Calculations on substitutional Cd on the Ga or In site at the In$_{0.5}$Ga$_{0.5}$P/GaAs(001) heterointerface (1.56×10¹⁴ per cm²) with HSE06 hybrid DFT yield an impurity segregation energy (interface minus bulk GaAs) of -0.10 eV, an impurity segregation energy (interface minus bulk In$_{0.5}$Ga$_{0.5}$P) of -0.20 eV and an energy change on moving the impurity from the interior of GaAs to the interior of In$_{0.5}$Ga$_{0.5}$P of 0.10 eV.
With HSE06 hybrid DFT, we obtain for Ga in place of Ge or Si at the interface of C49-TiSi2(010) on Si0.5Ge0.5(001) (1.62×10¹⁴ per cm²) (remark: a nearly equal site gives another shift; an idealized interface; the same calculation in r2SCAN failed its lab check) an impurity segregation energy (interface minus bulk Si$_{0.5}$Ge$_{0.5}$) of -0.93 eV, a dopant segregation energy, C49-TiSi$_2$ bulk to interface of -0.39 eV, a dopant partitioning energy, C49-TiSi$_2$ relative to Si$_{0.5}$Ge$_{0.5}$ of -0.55 eV and a change in n-type Schottky barrier height (doped − undoped) of 0.27 eV.
With r2SCAN meta-GGA, we obtain for C substituting for Si at the CoSi$_2$(001)/Si(001) interface with a half monolayer of Co (0.84×10¹⁴ per cm²) (remark: another sort of site lies lower; the contact is strongly strained; an idealized interface; this method failed its lab check) a ΔE$_{seg}$ (bulk Si → interface) of -0.10 eV and an impurity segregation energy (interface minus bulk CoSi$_2$) of -2.26 eV.
Calculations on Ga occupying the Si site at the SiO$_2$/Si(110) boundary, abrupt model (1.59×10¹⁴ per cm²) with r2SCAN meta-GGA (remark: an idealized interface; this method failed its lab check) yield a ΔE$_{seg}$ (bulk Si → interface) of -0.06 eV.
With r2SCAN meta-GGA, we obtain for the Al$_{0.25}$Ga$_{0.75}$N/GaN(0001) heterostructure with an interfacial N atom replaced by S (2.85×10¹⁴ per cm²) an impurity segregation energy (interface minus bulk GaN) of 0.01 eV, an impurity segregation energy (interface minus bulk Al$_{0.25}$Ga$_{0.75}$N) of -0.17 eV and an energy change on moving the impurity from the interior of GaN to the interior of Al$_{0.25}$Ga$_{0.75}$N of 0.18 eV.
Calculations on P in place of Si at the interface of Mo(110) on 4H-SiC(0001) (1.22×10¹⁴ per cm²) with r2SCAN meta-GGA (remark: the reference site may not be converged; a lone dopant may differ; an idealized interface; this method failed its lab check on Si and Ge) yield a ΔE$_{seg}$ from 4H-SiC of -1.92 eV.
Calculations on substitutional Sn on the Si site at the C54-TiSi$_2$(311)/Si(111) interface (1.3×10¹⁴ per cm²) with r2SCAN meta-GGA (remark: the contact is strongly strained; an idealized interface; this method failed its lab check) yield a ΔE$_{seg}$ (bulk Si → interface) of -0.50 eV, a dopant segregation energy, C54 TiSi$_2$ bulk to interface of -0.83 eV and a solution energy difference of the dopant, C54-TiSi$_2$ minus Si of 0.33 eV.
With HSE06 hybrid DFT, we obtain for Sb_Si at the PdSi(001)/Si(111) interface (1.3×10¹⁴ per cm²) (remark: the reference site may not be converged; an idealized interface; the same calculation in r2SCAN failed its lab check) a ΔE$_{seg}$ (bulk Si → interface) of -1.05 eV, an impurity segregation energy (interface minus bulk PdSi) of -0.77 eV and a partition energy in PdSi relative to Si of -0.28 eV.
Calculations on Au/β-Ga$_2$O$_3$ junction, Au(001) on β-Ga$_2$O$_3$(100), with F_O at the interface (2.83×10¹⁴ per cm²) with HSE06 hybrid DFT (remark: a lone dopant may differ; an idealized interface; the same calculation in r2SCAN failed its lab check on Si and Ge) yield an E$_{seg}$ from bulk β-Ga$_2$O$_3$ of -0.86 eV and a change in n-type Schottky barrier height (doped − undoped) of -0.13 eV.
Calculations on NiSi$_2$(110)/Si(110) interface with Sn substituted for Si (0.8×10¹⁴ per cm²) with r2SCAN meta-GGA (remark: an idealized interface; this method failed its lab check) yield a ΔE$_{seg}$ (bulk Si → interface) of -0.18 eV, an impurity segregation energy (interface minus bulk NiSi$_2$) of -0.78 eV and a change in n-type Schottky barrier height (doped − undoped) of -0.03 eV.
Calculations on an interfacial Te_Ge or Te_Si defect in the Si$_{0.75}$Ge$_{0.25}$/Si(110) heterostructure (0.6×10¹⁴ per cm²) with r2SCAN meta-GGA (remark: the alloy is an ordered stand-in) yield a ΔE$_{seg}$ (bulk Si → interface) of -0.07 eV and an impurity segregation energy (interface minus bulk Si$_{0.75}$Ge$_{0.25}$) of 0.03 eV.
Calculations on Se in place of As or P at the interface of In0.5Ga0.5P on GaAs(001) (0.78×10¹⁴ per cm²) with r2SCAN meta-GGA yield an impurity segregation energy (interface minus bulk GaAs) of -0.15 eV and an impurity segregation energy (interface minus bulk In$_{0.5}$Ga$_{0.5}$P) of 0.01 eV.
Calculations on Sb in place of As at the interface of Pd(001) on GaAs(001) (1.56×10¹⁴ per cm²) with HSE06 hybrid DFT (remark: an idealized interface; the same calculation in r2SCAN failed its lab check on Si and Ge) yield an impurity segregation energy (interface minus bulk GaAs) of -0.24 eV.
With r2SCAN meta-GGA, we obtain for Sb in place of Si at the interface of CoSi2(001) on Si(001), sevenfold (0.84×10¹⁴ per cm²) (remark: a nearly equal site gives another shift; the contact is strongly strained; the reference site may not be converged; an idealized interface; this method failed its lab check) a ΔE$_{seg}$ (bulk Si → interface) of -0.50 eV and an impurity segregation energy (interface minus bulk CoSi$_2$) of -0.90 eV.
Calculations on substitutional Mg on Ge or Si sites at the Si$_{0.5}$Ge$_{0.5}$/Ge(001) interface (1.55×10¹⁴ per cm²) with r2SCAN meta-GGA (remark: the alloy is an ordered stand-in) yield a ΔE$_{seg}$ (bulk Ge → interface) of 0.03 eV, an impurity segregation energy (interface minus bulk Si$_{0.5}$Ge$_{0.5}$) of -0.41 eV and a partition energy in Si$_{0.5}$Ge$_{0.5}$ relative to Ge of 0.44 eV.
With HSE06 hybrid DFT, we obtain for Ge in place of Si at the interface of ZrSi(001) on Si(111) (1.95×10¹⁴ per cm²) (remark: the contact is strongly strained; an idealized interface; the same calculation in r2SCAN failed its lab check) a ΔE$_{seg}$ (bulk Si → interface) of -0.13 eV, an impurity segregation energy (interface minus bulk ZrSi) of -0.37 eV and a partition energy in ZrSi relative to Si of 0.25 eV.
Calculations on Sn_Si at the Sc$_3$Si$_5$(11-20)/Si(001) interface (1.12×10¹⁴ per cm²) with HSE06 hybrid DFT (remark: an idealized interface; the same calculation in r2SCAN failed its lab check) yield a ΔE$_{seg}$ (bulk Si → interface) of -0.64 eV, an impurity segregation energy (interface minus bulk Sc$_3$Si$_5$) of -0.49 eV, a partition energy in Sc$_3$Si$_5$ relative to Si of -0.15 eV and a change in n-type Schottky barrier height (doped − undoped) of 0.08 eV.
With r2SCAN meta-GGA, we obtain for B_Ge at the NiGe(212)/Ge(001) interface (0.78×10¹⁴ per cm²) (remark: the contact is strongly strained; an idealized interface; this method failed its lab check) a ΔE$_{seg}$ (bulk Ge → interface) of -0.23 eV and an impurity segregation energy (interface minus bulk NiGe) of -0.57 eV.
With r2SCAN meta-GGA, we obtain for Sn in place of Si at the interface of PtSi(110) on Si(111) (0.65×10¹⁴ per cm²) (remark: an idealized interface; this method failed its lab check) a ΔE$_{seg}$ (bulk Si → interface) of -0.89 eV, an impurity segregation energy (interface minus bulk PtSi) of -1.13 eV and a change in n-type Schottky barrier height (doped − undoped) of -0.01 eV.
Calculations on TiN(001)/Si(001) interface with As substituted for Si (1.35×10¹⁴ per cm²) with HSE06 hybrid DFT (remark: the reference site may not be converged; an idealized interface; the same calculation in r2SCAN failed its lab check) yield a ΔE$_{seg}$ (bulk Si → interface) of -1.50 eV.
With HSE06 hybrid DFT, we obtain for substitutional Sc on the Al or Ga site at the AlAs/GaAs(001) heterointerface (1.56×10¹⁴ per cm²) an impurity segregation energy (interface minus bulk GaAs) of -0.11 eV, an impurity segregation energy (interface minus bulk AlAs) of 0.04 eV, an energy change on moving the impurity from the interior of GaAs to the interior of AlAs of -0.15 eV and a change in band lineup (AlAs minus GaAs) of 0.04 eV.
With r2SCAN meta-GGA, we obtain for CoSi$_2$(110)/Si(110) interface with N substituted for Si (0.8×10¹⁴ per cm²) (remark: another sort of site lies lower; the contact is strongly strained; an idealized interface; this method failed its lab check) a ΔE$_{seg}$ (bulk Si → interface) of -0.90 eV and an impurity segregation energy (interface minus bulk CoSi$_2$) of -2.60 eV.
With HSE06 hybrid DFT, we obtain for Ge on the shared Ga/In sublattice at the interface of TiN(001) with In$_{0.5}$Ga$_{0.5}$As(001) (1.44×10¹⁴ per cm²) (remark: an idealized interface; the same calculation in r2SCAN failed its lab check on Si and Ge) an impurity segregation energy (interface minus bulk In$_{0.5}$Ga$_{0.5}$As) of -0.46 eV.
With HSE06 hybrid DFT, we obtain for the fluorine interstitial defect at the interface formed by Si$_{0.5}$Ge$_{0.5}$ on the (110) face of silicon (1.19×10¹⁴ per cm²) (remark: the alloy is an ordered stand-in) a ΔE$_{seg}$ (bulk Si → interface) of -0.06 eV, an impurity segregation energy (interface minus bulk Si$_{0.5}$Ge$_{0.5}$) of 0.01 eV and a partition energy in Si$_{0.5}$Ge$_{0.5}$ relative to Si of -0.07 eV.
With r2SCAN meta-GGA, we obtain for substitutional B on the Al, Ga or In site at the In$_{0.5}$Al$_{0.5}$As/In$_{0.5}$Ga$_{0.5}$As(001) heterointerface (1.44×10¹⁴ per cm²) an impurity segregation energy (interface minus bulk In$_{0.5}$Ga$_{0.5}$As) of 0.00 eV, an impurity segregation energy (interface minus bulk In$_{0.5}$Al$_{0.5}$As) of -0.09 eV, an energy change on moving the impurity from the interior of In$_{0.5}$Ga$_{0.5}$As to the interior of In$_{0.5}$Al$_{0.5}$As of 0.08 eV and a change in band lineup (In$_{0.5}$Al$_{0.5}$As minus In$_{0.5}$Ga$_{0.5}$As) of -0.01 eV.
With HSE06 hybrid DFT, we obtain for Bi in place of Ge or Si at the interface of PtSi(110) on Si0.5Ge0.5(111) (1.25×10¹⁴ per cm²) (remark: the reference site may not be converged; a lone dopant may differ; an idealized interface; the same calculation in r2SCAN failed its lab check) an impurity segregation energy (interface minus bulk Si$_{0.5}$Ge$_{0.5}$) of -1.15 eV, an impurity segregation energy (interface minus bulk PtSi) of -2.15 eV and an energy change on moving the impurity from the interior of Si$_{0.5}$Ge$_{0.5}$ to the interior of PtSi of 1.00 eV.
Calculations on Pt(001) contact on GaN(0001) with N replaced by Sb at the interface (0.71×10¹⁴ per cm²) with r2SCAN meta-GGA (remark: a nearly equal site gives another shift; the reference site may not be converged; an idealized interface; this method failed its lab check on Si and Ge) yield an impurity segregation energy (interface minus bulk GaN) of -4.87 eV.
Calculations on substitutional Sn on Ge or Si sites at the Ge/Si(001) interface (0.84×10¹⁴ per cm²) with r2SCAN meta-GGA yield a ΔE$_{seg}$ (bulk Si → interface) of -0.04 eV, a ΔE$_{seg}$ (bulk Ge → interface) of -0.01 eV and an impurity-induced band-offset change (Ge minus Si) of -0.01 eV.
With r2SCAN meta-GGA, we obtain for GeO$_2$ on Ge(001) with Ga incorporated on Ge sites at the interface (0.78×10¹⁴ per cm²) (remark: an idealized interface; this method failed its lab check) a ΔE$_{seg}$ (bulk Ge → interface) of -0.16 eV.
Calculations on Sn in place of Si at the interface of TiSi(001) on Si(111) (1.95×10¹⁴ per cm²) with HSE06 hybrid DFT (remark: the contact is strongly strained; an idealized interface; the same calculation in r2SCAN failed its lab check) yield a ΔE$_{seg}$ (bulk Si → interface) of -0.46 eV, an impurity segregation energy (interface minus bulk TiSi) of -1.08 eV and a partition energy in TiSi relative to Si of 0.62 eV.
Calculations on chlorine at an interfacial interstitial position in the Ti$_5$Si$_3$(0001)/Si$_{0.5}$Ge$_{0.5}$(111) contact (0.63×10¹⁴ per cm²) with r2SCAN meta-GGA (remark: the contact is strongly strained; an idealized interface; this method failed its lab check) yield an impurity segregation energy (interface minus bulk Si$_{0.5}$Ge$_{0.5}$) of -1.58 eV and an impurity segregation energy (interface minus bulk Ti$_5$Si$_3$) of 2.80 eV.
Calculations on Sb occupying the Si site at the SiO$_2$/Si(001) boundary, abrupt model (1.69×10¹⁴ per cm²) with r2SCAN meta-GGA (remark: a nearly equal site gives another shift; an idealized interface; this method failed its lab check) yield a ΔE$_{seg}$ (bulk Si → interface) of 0.13 eV.